Within PET-OMAD-S (machine-learned potential), PtSeTe in P3m1 is found to have a V/N of 22 A^3/atom.
Within LDA, TiCoGe in P-62m is found to have a V/N of 13 A^3/atom.
KRbCrF6 in F-43m was studied in PBEsol (remark: doubtful), where its V/N equals 16 A^3/atom.
Neutral v_Ga in AuGaAl in R-3m (relative to the pure elements, supercell of 24 atoms) was studied in PET-OMAD-S (machine-learned potential), where its E_f equals 1.1 eV.
YScAlN3 in P3m1 was studied in PET-OMat-S (machine-learned potential), where its VRH shear modulus G equals 105.8 GPa, its Young's modulus E in the Hill approximation equals 266.6 GPa, its elastic stiffness c11 equals 342.8 GPa, its elastic stiffness c12 equals 127.4 GPa, its elastic stiffness c13 equals 82.52 GPa and its elastic stiffness c33 equals 400.1 GPa.
the SrGaSiH(11-20) surface in P3m1 (6.3 Å slab) was studied in HSE06@PBE, where its EA equals 3.7 eV.
Within PET-OMat-S (machine-learned potential), barium iron tantalate (Ba2FeTaO6) in P4/mmm is found to have a B_0 of 142 GPa.
Ge3Si in R3m was studied in HSE06@PBE, where its theoretical band gap equals 0.8 eV.
As measured, bulk PbTe (rocksalt, Fm-3m) has a smallest direct gap of 0.32 eV (300 K). Within HSE06, a (001) slab of altaite (lead telluride) (19.3 Å slab) is found to have a theoretical direct band gap of 1.405 eV.
Within PBEsol, a (001) slab of cobalt (Co) in Fm-3m (6.9 Å slab) is found to have an average nearest-neighbor distance of 2.397 Å, an extent of the slab's atomic coordinates along the surface normal of 5.082 Å and a minimum distance between any two atoms of 2.397 Å.
Fe2Pt8CoNi5 in I-42m was studied in SevenNet-l3i5 (machine-learned potential), where its V/N equals 13 A^3/atom.
Within r²SCAN, HfTaC2 in R-3m is found to have a density of states within about 0.2 eV of the Fermi energy of 0.261 states/eV per atom and a Fermi velocity averaged over the Fermi surface of 7.939 10⁵ m/s.
The (11-20) surface of ScAl2P3 in P-6m2 (5.4 Å film) was studied in PBEsol (remark: doubtful: it includes the strain energy of another functional's geometry), where its specific surface energy equals 1.3 J/m².
the Ge2BiSbTe5(010) surface in Cm (12.3 Å slab) was studied in LDA, where its theoretical band gap equals 0.5 eV.
Within PET-OMAD-S (machine-learned potential), Ga4AlP2As3 in Cm is found to have a VRH shear modulus G of 39.56 GPa, a Young's modulus E in the Hill approximation of 100.1 GPa, a highest Γ-point phonon frequency of the simulation cell of 411.9 cm⁻¹, a VRH Poisson's ratio of 0.265, a H_V (empirical estimate) of 5.974 GPa and a v_L (polycrystal) of 5.222 km/s.
Within PBE, TaNS in P4/nmm is found to have a V/N of 13 A^3/atom.